DFT results

Compound, Space group, Case, Functional, Remark, Result
Pd2Si, P-62m, Au interstitial migration, RPBE on r2SCAN geometries, "not checked against measurements; the whole cell distorts, so it may depend on the cell's size", migration barrier (within the (001) plane) 3.07 eV; upper bound on the migration barrier (in all three dimensions) 3.18 eV; solution energy at the highest saddle (against bulk Au) 3.69 eV
diffusion of the pair of substitutional S and a vacancy on Si sites along the Σ11 (113)[1-10] symmetric tilt grain boundary in fluorite CoSi2, -, -, DFT-PBEsol, not checked against measurements; a lower path may exist, "migration barrier (along [1-10]) 1.76 eV; migration barrier (along [33-2]) 2.45 eV; migration barrier in the easiest direction minus the bulk's -0.11 eV; migration barrier in the easiest direction minus the bulk's, plus the segregation energy -1.73 eV"
Mo3Si, Pm-3n, "Cu diffusion via vacancies, occupying the Mo lattice site, associated with a missing Mo atom", optB86b-vdW on r2SCAN geometries, not checked against measurements; an upper bound; activation energies built on it missed their lab check, migration barrier (in all three dimensions) 2.18 eV; top of the highest hop in which the guest moves (above the lowest guest-vacancy pair) 0.91 eV
ZrN, Fm-3m, "Sb diffusion via vacancies, occupying the Zr lattice site, associated with a missing Zr atom", RPBE on r2SCAN geometries, not checked against measurements; activation energies built on it missed their lab check, migration barrier (in all three dimensions) 3.68 eV; top of the highest hop in which the guest moves (above the lowest guest-vacancy pair) 1.44 eV
NbSi2, P6222, "Rh diffusion via vacancies, occupying the Si lattice site, associated with a missing Si atom", optB86b-vdW on r2SCAN geometries, not checked against measurements; activation energies built on it missed their lab check, migration barrier (along [001]) 1.01 eV; upper bound on the migration barrier (in all three dimensions) 1.29 eV; top of the highest hop in which the guest moves (above the lowest guest-vacancy pair) 1.01 eV
Ti2N, P42/mnm, Na interstitial migration, optB86b-vdW on r2SCAN geometries, not checked against measurements, migration barrier (along [001]) 0.08 eV; migration barrier (in all three dimensions) 2.50 eV; solution energy at the highest saddle (against bulk Na) 5.94 eV
TaN, P-6m2, Re migration by the interstitial mechanism, PBEsol on r2SCAN geometries, not checked against measurements, migration barrier (within the (001) plane) 1.33 eV; migration barrier (in all three dimensions) 2.89 eV; solution energy at the highest saddle (against bulk Re) 15.10 eV
Ta4N3, I4/mmm, "Cu interstitial migration, vacancy-ordered rock-salt structure", DFT-r2SCAN, not checked against measurements; the ideal crystal is unstable in this method; a lower path may be missing, migration barrier (within the (001) plane) 4.10 eV; upper bound on the migration barrier (in all three dimensions) 4.51 eV; solution energy at the highest saddle (against bulk Cu) 7.55 eV
Ru2Al3, I4/mmm, "Ge migration by the vacancy mechanism, starting from Ge on Ru's site and a vacancy of Ru, whose lowest pair has Ge moved to Al's site", RPBE on r2SCAN geometries, not checked against measurements; an upper bound; activation energies built on it missed their lab check, migration barrier (within the (001) plane) 3.12 eV; upper bound on the migration barrier (in all three dimensions) 5.71 eV; top of the highest hop in which the guest moves (above the lowest guest-vacancy pair) 2.20 eV
RhAl, Pm-3m, "Mg migration by the vacancy mechanism, on Rh's site, paired with a vacancy of Rh", DFT-r2SCAN, not checked against measurements; an upper bound; activation energies built on it missed their lab check, migration barrier (in all three dimensions) 3.76 eV; top of the highest hop in which the guest moves (above the lowest guest-vacancy pair) 1.61 eV
AlAs, -, "Ag interstitial migration, path: the lowest for long-range travel, charge +1", DFT-r2SCAN, not checked against measurements, migration barrier 0.29 eV
TiN, Fm-3m, "Ir diffusion via vacancies, occupying the N lattice site, associated with a missing N atom", RPBE on r2SCAN geometries, not checked against measurements; activation energies built on it missed their lab check, migration barrier (in all three dimensions) 2.81 eV; top of the highest hop in which the guest moves (above the lowest guest-vacancy pair) 1.03 eV